DFT results

hydroxylated anatase TiO<sub>2</sub>(001) surface (4.7 terminal OH/nm²), surface Ti atom (bonded to 5 O, and to S of the adsorbate; 1.6 Å below the adsorbate-free surface's top heavy atom) beside intact adsorbed MeSH, coverage 0.78 per nm² | r2SCAN on r2SCAN+rVV10 geometries (remark: the real surface's full reconstruction is left out) | Ti Bader charge (ground state) 2.29 e | net Bader charge of the core-ionized titanium atom, core-hole charge included 2.07 e
bare TiN (100) substrate, surface Ti atom (bonded to 5 N, and to Ga of the adsorbate; 0.1 Å below the adsorbate-free surface's top heavy atom) beside the adsorbed product of the step GaEt3 → GaEt2* + Et*, coverage 0.86 per nm² | r2SCAN on r2SCAN+rVV10 geometries (remark: the product may have lower forms) | Ti Bader charge (ground state) 1.70 e | net Bader charge of the core-ionized titanium atom, core-hole charge included 1.33 e